DFT results

transition-state theory on rev-vdW-DF2//r2SCAN+rVV10 predicts that tetrakis(tert-butoxo)hafnium adsorbed on Cu2O(100) with bridging OH at an areal density of 5.6/nm², standing in for copper's native oxide (10 Pa gas pressure, 1.43 nm² cell) (remark: not checked against measurements; crowded by its periodic images; includes a rearrangement of the surface) has a log10 of the equilibrium fractional coverage by the intact molecule, ignoring reactions (250 °C) of -11.5.

ωB97M-V//ωB97X-D3(BJ) predicts that the gas-phase dissociation CF2ClCF2Cl⁻ (much stretched) → CF2ClCF2⁻ (as loosely held pieces) + Cl (parent molecule: 1,2-dichlorotetrafluoroethane) (remark: not checked against measurements) has a dissociation energy at 0 K of 1.86 eV.

RPBE + Boltzmann transport with electron-phonon scattering predicts that MgAg2Cd [Fm-3m] (remark: the same calculation in r2SCAN missed its lab check) has a phonon-limited resistivity at 295 K of 5.31 μΩ cm and an electron mean free path at 295 K, as ρλ over the phonon-limited resistivity of 18.3 nm.

harmonic transition-state theory on r2SCAN+rVV10//rev-vdW-DF2 predicts that the reaction CH3NH* → CH2NH* + H* on Mo(321) (remark: the same calculation in rev-vdW-DF2 missed its lab check on barriers) has a log10 of the forward rate constant in s⁻¹ (200 °C) of 8.6, a log10 of the forward rate constant in s⁻¹ (300 °C) of 9.3, a log10 of the forward rate constant in s⁻¹ (400 °C) of 9.8 and a log10 of the backward rate constant in s⁻¹ (300 °C, per site at unit coverages) of 5.5.

PBE0-D3(BJ) gives the gas-phase reaction Al(N(CH3)2)2(EtCp) → AlH(N(CH3)2)(EtCp) + CH3NCH2 (remark: not checked against measurements) a reaction enthalpy at 298 K of 156.3 kJ/mol and a reaction entropy at 298 K and 1 bar of 187 J/(mol K).

DFT-r2SCAN predicts that zb-AlN:Lu with Lu on 50% of cation sites (stress-free, Al24Lu24N48 SQS supercell, one configuration) (remark: the same calculation in HSE06 missed its lab check) has a computed band gap (counting any defect levels) of 2.98 eV.

PBE0-D3(BJ) predicts that gaseous Pt(C5Me5)2 has a shortest Pt-C distance (centre to ligand) of 2.107 Å, a longest Pt-C distance (centre to ligand) of 2.759 Å, an intrinsic atomic orbital charge on the central Pt of 0.58 e and a Bader charge on the central Pt of 0.25 e.

RPBE-D3//r2SCAN+rVV10 predicts that NH on fluorinated alpha-Al2O3(0001) with 15.3 bridge-bonded F per nm² (associative (non-dissociative) adsorption at 0.73 nm⁻²) (remark: not checked against measurements; at best metastable, as a reacted form is lower in r2SCAN+rVV10) has an adsorption energy (negative if bound) of -0.11 eV.

DFT-r2SCAN predicts that titanium mononitride (TiN) [Fm-3m] (under uniaxial tension along [111], all other stress components relaxed) (remark: past the first instability in r2SCAN) has a stiffness of the softest long-wavelength acoustic wave (at 17.5% tensile strain) of 29.6 GPa, a stiffness of the softest long-wavelength acoustic wave (at 20% tensile strain) of 0.5 GPa, a stiffness of the softest long-wavelength acoustic wave (at 22.5% tensile strain) of -29.2 GPa, a stiffness of the softest long-wavelength acoustic wave (at 25% tensile strain) of -57.1 GPa and a stiffness of the softest long-wavelength acoustic wave (at 37.5% tensile strain) of -147.5 GPa.

LAK on r2SCAN geometries predicts that a Zn atom (neighbours O at 1.97, 1.98, 2.01 and 2.02 Å; nearest metal Zn at 3.03 Å; 2.3 Å from the defect) at an O vacancy holding two H (charge +1; as two H on metals; the missing O was bonded to 2 Ga and 1 Zn; nearest metals Ga at 1.7 Å, Zn at 1.8 Å, Ga at 2.9 Å, Zn at 3.5 Å and Zn at 3.5 Å) in amorphous Ga-Zn mixed oxide with a molar Ga-to-Zn ratio of 1:5 (remark: a learned potential made the glass; the isotropic part lacks core polarization; this form is never the stable one in HSE06) has an isotropic ⁶⁷Zn hyperfine coupling of -14.5 MHz, a principal ⁶⁷Zn hyperfine value (smallest in size) of -12.2 MHz, a principal ⁶⁷Zn hyperfine value (middle in size) of -15.2 MHz and a principal ⁶⁷Zn hyperfine value (largest in size) of -16.2 MHz.

DD-r2SCAN gives Ge replacing N in aluminum nitride (AlN) (total magnetic moment 0 μB for q = +5 and 1 μB for q = +4) (remark: one charge is never the lowest (negative U); an unsure charge correction; such values missed their lab check) a relaxation energy (charge +5, from the geometry of charge +4) of 1.89 eV and a relaxation energy (charge +4, from the geometry of charge +5) of 1.62 eV.

r2SCAN + transition-state theory with r2SCAN vibrations predicts that Ti–Si vacancy pair in pentatitanium trisilicide (Ti5Si3) [P6_3/mcm] (remark: this method missed its lab check on diffusion in compounds; uses lower magnetic states in which it wasn't relaxed) has a log10 of the defect's own diffusion coefficient in cm²/s at 300 °C (along c) of -12.7.